amorphous In-Ga-Zn oxide (In:Ga:Zn = 5:1:6), O atom (bonded to 3 In and 1 Zn; 3.24 Å from the defect) at an O vacancy (charge +2; the missing O was bonded to 2 In and 2 Zn; nearest metals Zn at 2.2 Å, In at 2.2 Å, Zn at 2.6 Å, In at 2.6 Å and Ga at 3.3 Å) by LAK on r2SCAN geometries (remark: such values missed their lab check; a learned potential made the glass) -> ¹⁷O NMR quadrupolar coupling parameter C_Q 3.59 MHz
amorphous multicomponent oxide with In, Ga and Zn cations in a mole ratio of 4:1:1, O atom (bonded to 2 In and 1 Zn; 3.73 Å from the defect) at an O vacancy holding two H (charge +2; as one H on metal and a hydroxyl; the missing O was bonded to 4 In; nearest metals In at 2.1 Å, In at 2.3 Å, In at 2.5 Å, In at 2.6 Å and Ga at 3.3 Å) by LAK on r2SCAN geometries (remark: such values missed their lab check; a learned potential made the glass) -> ¹⁷O NMR quadrupolar coupling parameter C_Q 4.68 MHz